Q: What does r²SCAN+rVV10 give for the trigonal GeSb2(01-13) surface (space group P-3m1)?
A: The surface energy is 0.51 J/m2.

Q: What does r²SCAN+rVV10 give for the (310) surface of TiNb2 (space group P21/m)?
A: The surface energy is 2.64 J/m2.